Calculated properties

| Compound | Space group | System | Method | Remark | Result |
|---|---|---|---|---|---|
| tetragonal NbMo2 | P4/mmm | - | HSE06 hybrid DFT | doubtful | density of states within about 0.2 eV of the Fermi level 0.369 states/eV per atom |
| tetragonal CaCo2SiPb | I4mm | - | DFT (PBEsol) | - | density of states within about 0.2 eV of the Fermi level 0.437 states/eV per atom; shear modulus (Hill average) 48.24 GPa; Young's modulus (Hill average) 122.1 GPa; elastic constant C11 151.4 GPa; elastic constant C12 68.66 GPa; elastic constant C13 62.53 GPa |
| Mo2GaC MAX phase | - | under uniaxial strain of +2% in the [1-100] direction, other dimensions fixed | DFT-LDA | - | density of states within about 0.2 eV of the Fermi level 0.597 states/eV per atom |
| tetragonal WCu2In | P4/mmm | - | r2SCAN meta-GGA | - | density of states within about 0.2 eV of the Fermi level 0.316 states/eV per atom; mean Fermi velocity 6.418 10⁵ m/s; Drude plasma energy (mean over directions) 5.311 eV; Drude plasma energy (in the basal plane) 5.483 eV; Drude plasma energy (along c) 4.952 eV; resistivity times mean free path, ρλ (mean over directions) 13.36 10⁻¹⁶ Ω m² |